Computed values

compound  system  method  remark  per-cell infrared absorption intensity summed over x and y in the surface plane [km/mol]
alpha-cristobalite SiO2 (101) surface carrying 4.9 × 10¹⁴ single silanols/cm²  band of the O-H stretch of weakly hydrogen-bonded OH bonded to Si (the lower in wavenumber of 2 such; 2 modes per cell) at the reacting site before the step O-H* + SiPh(OMe)3 → O-SiPh(OMe)2* + MeOH, supercell cross-section 1.6 nm²  PBEsol  not checked against measurements; rough, from few k-points  1100